DFT results

crystal & system & method & remark & shortest adsorbate-surface H(ads)···Ge(surf) contact (non-bonded) [Å] & largest change in tantalum-nitrogen bond length on adsorption [Å] \\
\hline
Ta(NtBu)(NEt2)3 adsorbed on Si0.5Ge0.5(100)-(2×1), with one H on each dimer atom & coverage 0.41 per nm², intact & r²SCAN+rVV10 & one random arrangement of the alloy & 3.03 & -0.033 \\